We ran r²SCAN+rVV10 on rescaled r²SCAN geometries on carbon trapped by the nickel vacancy in NiSi2 [Fm-3m] (remark: not checked against measurements) and found that its base-10 logarithm of the number of vacancies per host atom needed to bind half of the carbon atoms at 100 °C is -21.7, its base-10 logarithm of the number of vacancies per host atom needed to bind half of the carbon atoms at 400 °C is -12.0 and its base-10 logarithm of the number of vacancies per host atom needed to bind half of the carbon atoms at 800 °C is -7.6.
When C trapped at a vacancy of O in IrO2 [P42/mnm] is calculated with r²SCAN (remark: not checked against measurements), the base-10 logarithm of the number of vacancies per host atom needed to bind half of the carbon atoms at 100 °C is -61.9, the base-10 logarithm of the number of vacancies per host atom needed to bind half of the carbon atoms at 400 °C is -34.2 and the base-10 logarithm of the number of vacancies per host atom needed to bind half of the carbon atoms at 800 °C is -21.2.